Formula, Space group, Method, E_f [eV per atom]
CoCu8, "I4/mmm, no. 139", GAM, 0.10